rev-vdW-DF2 run on black P (space group Cmce) finished: density of states within about 0.4 eV of the Fermi level = 0.070 states/eV per atom
HSE06 run on ZrNi2Si2 (space group P4/nmm, #129), W dopant on a Zr site, on 1 of 8 sublattice sites finished: density of states within about 0.4 eV of the Fermi level = 0.313 states/eV per atom